Simulation summary

Calculations on Coᵢ in Zr₃NiAs₂ in Pnma with r²SCAN yield a binding energy for single-Co insertion of -0.87 eV, a lattice volume expansion due to a single cobalt interstitial of 11.8 Å3 and a M_tot(host cell + one Co atom) − M_tot(host cell) of 0.00 Bohr magnetons.
Calculations on Sr₂Rh₃Ge(202̄5) in R3̄m with r²SCAN yield a surface energy γ of 1.0 J m⁻².
With r²SCAN, we obtain for Gd2Si2O7 in Pnma a calculated band gap of 5.0 eV.
With r²SCAN, we obtain for Cs₂SnGe₃O₉(101̄0) in P6₃/m a surface energy γ of 1.0 J m⁻².
Calculations on hexagonal Sb2Te in P-3m1 with r2SCAN+rVV10 yield an average volume per atom of 32 Å^3/atom.
With r2SCAN+U, scaled to measurement, we obtain for BaZnP2O7 in P-1 a r²SCAN+U emission energy E_em of Mn²⁺ of 1.80 eV.
Calculations on Sc₄ZrO(101̄) in C2/c with r2SCAN+rVV10 yield a work function φ of 3.4 eV.
With r²SCAN, we obtain for Y₈As₃S₄(201̄) in C2/m a surface energy γ of 0.8 J m⁻².
Calculations on Sc₅Ge₃(112̄2) in P6₃/mcm with r2SCAN+rVV10 yield a surface energy γ of 1.6 J m⁻².
Calculations on Sr₂IrZn in R3m with r2SCAN+rVV10 yield a net magnetization of 0.0 Bohr magnetons per atom.
Calculations on CuAu-ordered InGaP₂ with HSE06 yield a calculated minimum direct energy gap of 1.75 eV, a calculated band-gap energy (incl. SOC) of 1.72 eV, a mass per unit volume of 4.46 g cm⁻³ and an energy above the convex hull of competing phases of 28 meV per atom. In experiments on Ga0.5In0.5P (alloy, F-43m), the band gap is 1.9 eV (298 K, direct, random alloy (disordered Ga/In)).
Calculations on Al₂SnO₅ in Cmcm with r2SCAN+rVV10 yield a calculated band gap of 4.0 eV.
With the study of doping limits (r2SCAN+rVV10, against HSE06's band edges), we obtain for Bi₂Te₂S in Pnma an E_C − E_F at the n-type doping limit of -0.20 eV, a p-type doping limit relative to the valence band maximum of 0.18 eV and a max(n-type doping limit below CBM, p-type doping limit above VBM) of 0.18 eV.
Calculations on MgIn₁₁W₁₂O₄₈ in Amm2 with r2SCAN+U yield an average volume per atom of 12 Å^3/atom.
With QSGW, we obtain for HfGeTe4 in Cmc21 a minimum direct band gap (QSGW) of 0.91 eV.
With r2SCAN+rVV10, we obtain for CaSnSiO₅ in C2/c a self-trapped hole level depth of 2.34 eV and a STH binding energy of 0.953 eV.
Calculations on Oᵢ in LaPd₂Al₁₀ in Fmmm with MS2 yield a binding energy for single-O insertion of 3.94 eV, a lattice volume expansion due to a single oxygen interstitial of 0.5 Å3 and a M_tot(host cell + one O atom) − M_tot(host cell) of 0.00 Bohr magnetons.
Calculations on Sb_Te in Te₂O₅ in P2₁ with the study of a defect (r2SCAN, against HSE06's band edges, with one trapped carrier's self-interaction removed) yield a defect formation energy E_f (E_F at midgap, most favorable chemical potentials) of 0.66 eV.
With r2SCAN+U, we obtain for Vac_Ni⁰ in BaNi₂(AsO₄)₂ in R3̄ (Ni-rich growth conditions) a defect formation enthalpy ΔH_f of 5.5 eV.
Calculations on GdNi₂Sn(001) in Pmma with r²SCAN (remark: on (001), next to Gd and Sn) yield an E_a(H₂(g) dissociative adsorption, r2SCAN) of 0.29 eV, a DFT-r2SCAN reaction barrier for H₂ dissociation from the adsorbed molecular precursor of 0.42 eV, a r2SCAN TS energy for H₂ dissociation relative to the gas-phase molecule and clean surface of 0.29 eV and a r2SCAN energy of H₂ fragments coadsorbed on neighboring sites of 0.02 eV.
Calculations on Nb₂CBi₂ in R3̄m with r2SCAN+D4 yield a mass per unit volume of 9.73 g cm⁻³ and an electronic DOS g(E_F) of 0.46 per eV per atom.
With an optimally tuned hybrid (PBE-based), we obtain for cubic BaZrO3 in Pm-3m a tuned short-range exact-exchange mixing parameter of 24.8 % and a spread Ω of the Wannier function used in the optimal tuning of 1.78 Å².
Calculations on Y₅Si₃ in P6₃/mcm with r2SCAN+rVV10 yield a mass per unit volume of 4.47 g cm⁻³, an energy above the convex hull of competing phases of -54 meV per atom, a cohesive energy (E_coh) of 5.33 eV/atom and an electronic DOS g(E_F) of 0.51 per eV per atom. In experiments on it, the density is 4.514 g/cm³ (X-ray).
With r²SCAN, we obtain for TiNb5C6 in C2/m an energy of hydrogen adsorption with the regularized-restored SCAN (r²SCAN) functional of 0.22 eV, an energy of chlorine adsorption with the regularized-restored SCAN (r²SCAN) functional of -1.24 eV and a r2SCAN adsorption energy of H relative to that of Cl of 1.47 eV.
With r²SCAN, we obtain for Pd₂PtBi in Pmma an enthalpy of formation of -0.2 eV/atom.
Calculations on YInN₂(100) in Pmma with G0W0@r2SCAN, with the vacuum from r2SCAN yield an electron affinity χ of the lowest-energy surface from G_0W_0 of 3.57 eV and an E_vac − E_VBM (G0W0, lowest-energy surface) of 4.91 eV.
With r2SCAN+rVV10, we obtain for USnTe₄(013) in Imm2 (remark: perhaps lowered by a distortion) a surface energy γ of 0.3 J m⁻².
With r²SCAN, we obtain for Li₂ZrTeO₆ in R3 a mass per unit volume of 5.10 g cm⁻³, an energy above the convex hull of competing phases of -2 meV per atom and a cohesive energy (E_coh) of 5.12 eV/atom.
Calculations on Sb₃Te₂S₂ in C2/m with r2SCAN+rVV10 yield an average volume per atom of 29 Å^3/atom.
With r²SCAN, we obtain for MgCd₄Te₅ in I4̄m2 a r2SCAN high-frequency relative permittivity of 6.86.
With r2SCAN+U, we obtain for Na₄Mn₂Si₃O₁₀ in C2/c a mass per unit volume of 3.08 g cm⁻³ and an energy above the convex hull of competing phases of -1 meV per atom.
Calculations on CsBaPS₄ in Pnma with r²SCAN yield a calculated band gap of 2.8 eV.